Simulation summary

PBE+D4 run on rock-salt BaSe (Fm-3m), (110) surface, 18.9 Å film (remark: doubtful: it includes the strain energy of another functional's geometry) finished: specific surface energy = 0.69 J/m²
rev-vdW-DF2 run on S2 Se2 Ta1 Zr1 (No. 6), two-dimensional structure, 1L (remark: doubtful) finished: average DOS within approximately ±0.2 eV of the Fermi level = 0.407 states/eV per atom
PET-OMat-S (machine-learned potential) run on L10 NiPd finished: heat of formation = 0.02 eV atom⁻¹
LDA run on Au1 Sn2 (111) surface (No. 225), t_film = 7.7 Å (remark: doubtful: it includes the strain energy of another functional's geometry) finished: specific surface energy = 0.53 J/m²
PBE run on α-Co (No. 194) (remark: doubtful) finished: average Fermi velocity = 3.360 10⁵ m/s
LDA run on Ge1 Pb1 Sn1 Te4 (No. 160), two-dimensional structure, 1L finished: average DOS within approximately ±0.2 eV of the Fermi level = 0.564 states/eV per atom
HSE06@PBE run on antimonselite (Sb2Se3) finished: computed bandgap = 1.25 eV [measured: band gap = 1.2 eV (300 K)]
PBEsol run on ordered Sc0.8In0.2N (100) surface (No. 12), t_film = 18.4 Å finished: specific surface energy = 3.31 J/m²
r²SCAN run on BaThTe4 (C2/m), (110) surface, 5.7 Å film finished: conduction band minimum below the vacuum level = 3.98 eV
PET-MAD-S 1.6 (machine-learned potential) run on Ge4 Pb3 Si4 Sn1 (No. 1) finished: heat of formation = 0.19 eV atom⁻¹
r²SCAN run on As1 Ga2 In1 Sb2 (No. 119), Cd replacing In, substitution level 1/5 finished: lattice parameter a = 4.296 Å, c = 18.58 Å, average nearest-neighbor distance at the 4-coordinate dopant site = 2.752 Å, change in average atomic volume = -0.379 %
PBE run on Se2 V1, two-dimensional structure finished: electron work function = 5.00 eV